Simulation summary

DD-PBE0 on HSE06 geometries run on monoclinic zirconium oxide, Zr-site Mn, charge +2, spin 1/2, about C1 symmetry, nucleus: Mn with 6 O at 1.84 to 2.00 Å, part of the defect and with the most spin (remark: not checked against measurements; the ground state is unsure; may be spin-contaminated) finished: C_Q(⁵⁵Mn) = 25.8 MHz
DD-PBE0 on HSE06 geometries run on 3C-carborundum (space group F-43m), Si-site Mn, 3C polytype, charge +1, spin 1, about Td symmetry, nucleus: Mn with 4 C at 1.92 Å, part of the defect and with the most spin (remark: not checked against measurements; may be spin-contaminated) finished: C_Q(⁵⁵Mn) = 0.00 MHz
HSE run on rutile titania (space group P42/mnm), Ti-site Mn, charge 0, spin 3/2, about D2h symmetry, nucleus: Mn with 6 O at 1.90 to 1.93 Å, part of the defect and with the most spin (remark: not checked against measurements) finished: C_Q(⁵⁵Mn) = 15.8 MHz, quadrupole asymmetry parameter = 0.28
HSE run on aluminium nitride, Al-site Mn, charge 0, spin 2, about C3v symmetry, nucleus: Mn with 4 N at 1.91 to 1.99 Å, part of the defect and with the most spin (remark: not checked against measurements) finished: C_Q(⁵⁵Mn) = 120 MHz, quadrupole asymmetry parameter = 0.00
DD-PBE0 on HSE06 geometries run on gallium(III) nitride, Ga-site Mn paired with a N self-interstitial, charge -1, spin 2, about Cs symmetry, nucleus: Mn with 5 N at 1.92 to 2.12 Å, part of the defect and with the most spin (remark: not checked against measurements) finished: C_Q(⁵⁵Mn) = 28.8 MHz